Au₆GeBi₂(0001) surface (P3̄m1, #164), 12.3 Å film; HSE06 (remark: doubtful: it includes the strain energy of another functional's geometry); specific surface energy 0.54 J m⁻²